DFT results

According to evGW@r2SCAN, InAlB2As4 (Pmm2) (on the lattice of InAlB2P4) has a calculated band-gap energy of 0.6 eV.
According to PBEsol, Nb2WMo3 (Cmm2) has a calculated band-gap energy of 0.0 eV.